First-principles data

formula & system & functional & remark & result \\
\hline
rutile SnO2(110) with 4.7 nm⁻² terminal OH and 4.7 nm⁻² bridging OH & reaction O-H* + HfCl4 → O-HfCl3* + HCl at a full inhibitor layer of (dimethylamino)trimethylsilane (bound by SiMe3(NMe2) + H* → SiC3H9* + C2H7N; 2.3 per nm²), 1.29 nm² surface unit cell, gas-phase pressure of 10 Pa & transition-state theory on r²SCAN+rVV10 & not checked against measurements; from a constrained structure, not a true saddle; sensitive to the slab's thickness; with estimated vibrations & log10 of the net turnover frequency in s⁻¹ at 150 °C, neglecting competing reactions -16.1; log10 of the net turnover frequency in s⁻¹ at 250 °C, neglecting competing reactions -13.3; log10 of the net turnover frequency in s⁻¹ at 350 °C, neglecting competing reactions -11.3 \\
W (110), bare & reaction ZrCp(NMe2)3 → Zr(C5H5)(NMe2)2* + NMe2* (ZrCp(NMe2)3 = (cyclopentadienyl)tris(dimethylamido)zirconium) at a full inhibitor layer of (dimethylamino)trimethylsilane (bound by SiMe3(NMe2) → SiC5H14N* + ½ H2; 2.0 per nm²), in-plane cell area 1.48 nm² & r²SCAN+rVV10 & not checked against measurements; an unconfirmed saddle; the inhibitors move aside, over an unknown barrier & ETS − E(separated reactants) 1.99 eV; surface reaction barrier starting from the adsorbed state 2.76 eV; ΔE‡ shift of the TS level by the inhibitor (inhibited − uninhibited, best site on each) 5.27 eV \\
bare TiSi2(001) in the C54 phase & reaction Hf(NMe2)4 → C8H23HfN4* + H* (by C-H scission; Hf(NMe2)4 = tetrakis(dimethylamido)hafnium) at a full inhibitor layer of ethanol (bound by EtOH → C2H5O* + H*; 5.1 per nm²), less one molecule per cell,, in-plane cell area 1.57 nm² & r²SCAN+rVV10 & the inhibitors move aside, over an unknown barrier; the slab has a lower form & r‡(C–H) for the reacting atoms 2.26 angstrom; r‡(H–Ti) for the reacting atoms 1.81 angstrom; r‡(C–Si) for the reacting atoms 4.16 angstrom \\
HfO2(-111) (monoclinic, hydroxylated, terminal OH 2.3/nm², bridging OH 2.3/nm²) & full inhibitor layer of butanethiol (bound by BuSH + OH* → C4H9S* + H2O), 1.31 nm² periodic slab, molecular surface concentration 3.8 nm⁻² & r²SCAN+rVV10 & the full layer is unfavourable at 200 °C and 100 Pa & maximum pinhole diameter after loss of the most weakly bound molecule 2.8 angstrom; θ_vdW 0.94; diameter of the largest gap in the layer 2.1 angstrom; mean thickness of the molecular layer, from the surface to each molecule's top atom 4.6 angstrom \\
amorphous SiO2 with 4.1 OH per nm² & tricarbonyl(trimethylenemethane)ruthenium adsorbed on a full inhibitor layer of octylphosphonic acid (bound by OctPO3H2 + OH* → PC8H18O3* + H2O; 4.1 per nm²), less one molecule per cell,, 1.45 nm² cell & rev-vdW-DF2//r²SCAN+rVV10 & not checked against measurements; one patch of a glass that a learned potential made; the reference layer relaxed to a lower form; the slab has a lower form & ΔE_ads for the molecularly adsorbed state (negative = stable) -0.52 eV \\
Mo (110), bare & reaction [C4H9S]* + Si(NCO)4 → NCO* + [C4H9S]Si(NCO)3 at a full inhibitor layer of butanethiol (bound by BuSH → C4H9S* + ½ H2; 5.9 per nm²), less one molecule per cell,, 1.54 nm² surface unit cell, gas-phase pressure of 10 Pa & transition-state theory on rev-vdW-DF2//r²SCAN+rVV10 & not checked against measurements; from a constrained structure, not a true saddle; the top may be a constrained point on the way into the layer; with estimated vibrations & common logarithm of the forward reaction rate coefficient (per second, from the adsorbed state) at 250 °C -5.9 \\
bare TiN(100) & reaction AlHMe2 → C2H6Al* + H* (by C-H scission, on the surface's metal atoms; AlHMe2 = hydridodimethylaluminium) at a full inhibitor layer of butanethiol (bound by BuSH → C4H9S* + ½ H2; 5.6 per nm²), less one molecule per cell,, 1.78 nm² cell & r²SCAN+rVV10 & not checked against measurements; other bonds change too; the inhibitors move aside, over an unknown barrier; the reference layer relaxed to a lower form & reaction energy with the products still adsorbed, referenced to the separated reactants -0.18 eV \\
(110) face of silicon in which every outermost atom carries one hydrogen atom & reaction Si-H* + RuCp2 → Si-Ru(C5H5)* + CpH (RuCp2 = bis(cyclopentadienyl)ruthenium), in-plane cell area 1.25 nm² & HSE06-D3(BJ)//r²SCAN+rVV10 with a ωB97M-V cluster correction & not checked against measurements; other bonds change too & net reaction energy with reactants and products at infinite separation 1.32 eV \\
a-Al2O3 with a surface OH coverage of 7.2 per nm² & bis(tert-butylimido)bis(dimethylamido)molybdenum adsorbed on a full inhibitor layer of acetic acid (bound by AcOH + OH* → C2H3O2* + H2O; 5.4 per nm²), less one molecule per cell,, in-plane cell area 1.11 nm² & r²SCAN+rVV10 & not checked against measurements; crowded by its periodic images; one patch of a glass that a learned potential made; the reference layer relaxed to a lower form; the slab has a lower form & ΔE_ads for the molecularly adsorbed state (negative = stable) -1.13 eV \\
Cu (111), bare & RuO4 adsorbed on a full inhibitor layer of 1-octanethiol (bound by OctSH → C8H17S* + ½ H2; 6.1 per nm²), in-plane cell area 1.48 nm² & transition-state theory on r²SCAN+rVV10 & not checked against measurements; with estimated vibrations & kB T² d ln k_des/dT for molecular desorption at 250 °C 0.61 eV; log10(ν_des / s⁻¹) for desorption of the intact molecule at 250 °C 15.4; 150 °C rate constant for desorption as the intact molecule, as log10(k/s⁻¹) 8.1; 250 °C rate constant for desorption as the intact molecule, as log10(k/s⁻¹) 9.5; 350 °C rate constant for desorption as the intact molecule, as log10(k/s⁻¹) 10.4 \\
amorphous WO3 with 4.1 OH per nm² (a model of tungsten's native oxide), carrying the product of Ru(PhEt)(Et-chd) → Ru(PhEt)* + Et-chd & reaction Ru(PhEt)* + H2 → Ru(H2)* + PhEt, 1.46 nm² surface unit cell, gas-phase pressure of 10 Pa & transition-state theory on HSE06-D3(BJ)//r²SCAN+rVV10 & not checked against measurements; a lower path may exist; a spin crossing wasn't calculated; its electronic state is in doubt; one patch of a glass that a learned potential made; the precursor's own reaction is doubtful; the products lie above the transition state; the saddle covers only an earlier part of the step & activation energy of the reaction from the adsorbed state, from the local Arrhenius slope at 250 °C 0.82 eV; common logarithm of the forward reaction rate coefficient (per second, from the adsorbed state) at 250 °C 4.6; decadic logarithm of the reaction probability per incident molecule at 250 °C -18.5 \\
Ru (0001), bare & HfCl4 adsorbed on a full inhibitor layer of butyl(dimethylamino)dimethylsilane (bound by SiMe2(nBu)(NMe2) → SiC8H20N* + ½ H2; 1.9 per nm²), less one molecule per cell,, in-plane cell area 1.57 nm² & r²SCAN+rVV10 & not checked against measurements & ΔE_ads for the molecularly adsorbed state (negative = stable) -3.36 eV \\
Pt (111), bare & (1,3-cyclohexadiene)(p-cymene)ruthenium adsorbed, in-plane cell area 1.07 nm² & transition-state theory on optB88-vdW//r²SCAN+rVV10 & not checked against measurements; crowded by its periodic images; its electronic state is in doubt; the adsorbed molecule has a nearly broken bond & kB T² d ln k_des/dT for molecular desorption at 250 °C 2.87 eV; 150 °C rate constant for desorption as the intact molecule, as log10(k/s⁻¹) -13.8; 250 °C rate constant for desorption as the intact molecule, as log10(k/s⁻¹) -7.2; 350 °C rate constant for desorption as the intact molecule, as log10(k/s⁻¹) -2.8; 450 °C rate constant for desorption as the intact molecule, as log10(k/s⁻¹) 0.3 \\
bare Ru(0001) versus α-cristobalite SiO2(101) with 4.9 single silanols per nm² & initial uptake of tricarbonyl(trimethylenemethane)ruthenium with no inhibitor, partial pressure of the precursor: 10 Pa & transition-state theory on rev-vdW-DF2//r²SCAN+rVV10 (no better than guessing on published processes) & this method missed its lab check on sticking probabilities; first steps on ideal surfaces, not a film's selectivity; this approach missed its lab check on selectivity; uptake on Ru(0001) may be too high; uptake on hydroxylated cristobalite may be too low & uptake rate ratio, Ru(0001) versus hydroxylated cristobalite (log10), at 150 °C 13.4 \\
a-Si3N4 with 4.3 NH2/nm² and 4.3 NH/nm² & reaction N-H* + Ru(EtCp)2 → N-Ru(EtCp)* + EtCpH (Ru(EtCp)2 = bis(ethylcyclopentadienyl)ruthenium) at a full inhibitor layer of octylphosphonic acid (bound by OctPO3H2 + NH2* → PC8H18O3* + NH3; 4.3 per nm²), in-plane cell area 1.16 nm² & HSE06-D3(BJ)//r²SCAN+rVV10 & not checked against measurements; from a constrained structure, not a true saddle; its edge-sharing tetrahedra may be unusually reactive; one patch of a glass that a learned potential made; other bonds change too; the slab has a lower form & ETS − E(separated reactants) 8.03 eV; surface reaction barrier starting from the adsorbed state 8.63 eV; ΔE‡ shift of the TS level by the inhibitor (inhibited − uninhibited, best site on each) 6.35 eV \\
hydroxylated m-ZrO2(-111) surface (4.5 bridging OH/nm²) & MoCl5 adsorbed on a full inhibitor layer of trimethoxy(propyl)silane (bound by Si(nPr)(OMe)3 + H* → SiC5H13O2* + CH4O; 2.3 per nm²), less one molecule per cell,, in-plane cell area 1.33 nm² & transition-state theory on optB88-vdW//r²SCAN+rVV10 & not checked against measurements; with estimated vibrations & kB T² d ln k_des/dT for molecular desorption at 400 °C 1.47 eV; 250 °C rate constant for desorption as the intact molecule, as log10(k/s⁻¹) 3.6; 400 °C rate constant for desorption as the intact molecule, as log10(k/s⁻¹) 6.8; 550 °C rate constant for desorption as the intact molecule, as log10(k/s⁻¹) 8.7 \\
amorphous MoO3 with 4.1 × 10¹⁴ OH/cm² (model of Mo native oxide) & reaction O-[C4H12NSi]* + HfCl4 → O-HfCl3* + [C4H12NSi]Cl at a full inhibitor layer of bis(dimethylamino)dimethylsilane (bound by SiMe2(NMe2)2 + H* → SiC4H12N* + C2H7N; 2.0 per nm²), less one molecule per cell,, in-plane cell area 1.46 nm² & optB88-vdW//r²SCAN+rVV10 & not checked against measurements; a surface atom is drawn up, over an unknown barrier; from a constrained structure, not a true saddle; one patch of a glass that a learned potential made; the reference layer relaxed to a lower form & ETS − E(separated reactants) 0.45 eV; surface reaction barrier starting from the adsorbed state 1.72 eV \\